Simulation summary

r2SCAN+rVV10 run on MgGa2SnAs4 [I-42m], (110) face, terminated by a half-occupied layer of Ga2As2 over MgSnAs2, from the bulk band edges finished: electron affinity = 4.11 eV
HSE06 run on Cs2KMoF6 [Fm-3m], (100) face, terminated by a half-occupied layer of Cs over F, from the bulk band edges finished: electron affinity = -0.80 eV
HSE06 run on Na2MgCl4 [Pbam], (010) face, terminated by Na over Cl, from the bulk band edges finished: electron affinity = 1.90 eV
HSE06 run on Li2CdSiS4 [Pmn2_1], (110) face, terminated by Cd over S, from the bulk band edges finished: electron affinity = 2.76 eV
HSE06 run on BaNpO2(PO4)·H2O [P2_1/c], (011) face, terminated by H (out of OH) over O (out of OH), NpO2 (out of NpO2H), O, H (out of NpO2H), H, H (out of OH), O (out of OH) and P, from the bulk band edges finished: electron affinity = 2.14 eV
r2SCAN run on AgBiF4 [I4_1/amd], (101) face, terminated by a half-occupied layer of F over Ag, from the bulk band edges finished: electron affinity = 3.06 eV
HSE06 run on Ag2VO2(PO4) [C2/m], (201) surface, ending in 2 Ag over O, from the bulk band edges finished: electron affinity = 4.28 eV
r2SCAN+rVV10 run on Bi3PS3 [P2_1/m], (001) face, terminated by Bi over 2 S, from the bulk band edges finished: electron affinity = 4.40 eV
HSE06 run on BaSeO4 [Pnma], (100) surface, ending in O over Ba, from the bulk band edges finished: electron affinity = 0.95 eV
r2SCAN run on Tl2Fe3S4 [Ibam], (101) face, terminated by S over S, from the bulk band edges finished: electron affinity = 3.88 eV
HSE06 run on VSbO5 [C2/c], (11-1) face, terminated by a half-occupied layer of Sb over O, from the bulk band edges finished: electron affinity = 4.64 eV
r2SCAN+rVV10 run on ordered Mg0.75Zn0.25Se [P-43m], (110) face, terminated by MgZnSe2 over Mg2Se2, from the bulk band edges finished: electron affinity = 3.79 eV
HSE06 run on La3Si6N11 [P4bm], (111) surface, ending in La over 2 N, from the bulk band edges finished: electron affinity = -0.17 eV
HSE06 run on RbOH [Cmc2_1], (010) face, terminated by H over O, from the bulk band edges finished: electron affinity = -0.65 eV
r2SCAN+rVV10 run on Ba2VS4 [P2_1/m], (001) face, terminated by Ba over S, from the bulk band edges finished: electron affinity = 2.66 eV
HSE06 run on Ba5V3O12F [P6_3/m], (10-10) face, terminated by BaO2 over Ba2O, from the bulk band edges finished: electron affinity = 0.88 eV
HSE06 run on Al2O3 [Pna21], (110) surface, ending in AlO (out of Al5O8) over Al4O7 (out of Al5O8) and Al6O8, from the bulk band edges finished: electron affinity = 1.05 eV; vs expt.: Al2O3 (phase not stated): electron affinity = 1 eV
r2SCAN+rVV10 run on ordered MgTe0.2Se0.8 [I-4m2], (001) face, terminated by a half-occupied layer of Mg over Te, from the bulk band edges finished: electron affinity = 2.68 eV
r2SCAN run on RbSbBrF3 [P-1], (001) face, terminated by Br over Sb, from the bulk band edges finished: electron affinity = 2.63 eV
r2SCAN run on Ag2SO3 [P21/c], (001) surface, ending in O over Ag, from the bulk band edges finished: electron affinity = 3.63 eV
r2SCAN+U run on Fe4O5 [Cmcm], (001) surface, ending in O over Fe and O, from the bulk band edges finished: electron affinity = 4.59 eV
HSE06 run on K2(OH)Br [P2_1/m], (012) face, terminated by H (out of KHBr) over O, K, KBr (out of KHBr) and KHBr, from the bulk band edges finished: electron affinity = 0.89 eV
r2SCAN+rVV10 run on CsTbS2 [R-3m], (10-14) face, terminated by S over CsTb, from the bulk band edges (remark: 4f levels left out) finished: electron affinity = 2.28 eV
r2SCAN run on MgZr2O5 [Cmcm], (110) face, terminated by 2 O over O, from the bulk band edges finished: electron affinity = 2.12 eV